| Compound | Theory | Remark | Conduction band lineup (top layer measured from the bottom layer) [eV] |
|---|---|---|---|
| vertical antimonene/HgI2 heterostructure of monolayers | r2SCAN+rVV10 with HSE06 band edges | - | 0.367 |
| vertical ZrSe2/GaSe heterostructure of monolayers | r2SCAN+rVV10 with HSE06 band edges | - | -1.51 |
| ZrSeS on HfSe2 | r2SCAN+rVV10 with HSE06 band edges | - | -0.113 |
| GaS on ZnPS3 | r2SCAN+rVV10 with HSE06 band edges | - | -0.207 |
| HfNI on PbBi2Te4 | r2SCAN+rVV10 with HSE06 band edges | - | 1.08 |
| MoTe2 on SnSe2 | r2SCAN+rVV10 with HSE06 band edges | unreliable, as it has next to no gap | 1.15 |
| vertical YOI/GaGeTe heterostructure of monolayers | r2SCAN+rVV10 with HSE06 band edges | - | 1.28 |
| PtSeS on SnS | r2SCAN+rVV10 with HSE06 band edges | - | -1.14 |